Compound, Symmetry, Functional, Result, observed
ScBeB, P6_3/mmc, r²SCAN, volumetric mass density 3.09 g/cc; energy relative to competing phases 135 meV atom⁻¹; crystal binding energy relative to isolated atoms 5.07 eV/atom; DOS at E_F 0.38 per eV per atom, -
MoNiP2, P6_3/mmc, GGA-PBEsol, volumetric mass density 6.85 g/cc; DOS at E_F 0.27 per eV per atom, -
Tl2HfAs2O6, R-3m, HSE06, cell volume per atom 17.7 Å³/atom, -
Cs4K2(O2)3, Amm2, r²SCAN, cell volume per atom 22.6 Å³/atom, -
Ga2BAs2O8(AsO4), C2, HSE06, net magnetic moment μ 0.00 μB per atom, -
TiNb4Te4, I4/m, r²SCAN, heat of formation -0.48 eV/atom, -
PdBiSb, P213, PBEsol with the coupling to phonons, electronic heat capacity coefficient γ_el 3.35 mJ/(mol K²), -
Na3Tl2, R-3m, "phonons alone in PBEsol, at 300 K", electron mean free path λ (300 K) 5.1 nm, -
Li2TeCl6, P42/mnm, r²SCAN+rVV10, net magnetic moment μ 0.00 μB per atom, -
Li3AlF6, Fm-3m, "r²SCAN, of the electrons alone, at long wavelengths", birefringence Δn 0.000; refr. index 1.388, Li3AlF6 (Pna21): refractive index 1.3714
FeNiP4, P2/m, r²SCAN+rVV10, heat of formation -0.44 eV/atom, -
K2P2O5F2, C2/c, r²SCAN+rVV10, heat of formation -2.63 eV/atom, -